Crystal, Space group, Method, Result
BaCaMg2In4, #166, r²SCAN, Ba 5p orbital occupancy per atom 6.0; mean energy of the filled barium 5p states measured from the Fermi level -14.19 eV; In 5s orbital occupancy per atom 1.5; mean energy of the filled indium 5s states measured from the Fermi level -5.31 eV; In 5p orbital occupancy per atom 2.7; mean energy of the filled indium 5p states measured from the Fermi level -2.09 eV
Cu3Se2, P-421m, r²SCAN, L* 51; a* 2; b* value -9; C* 9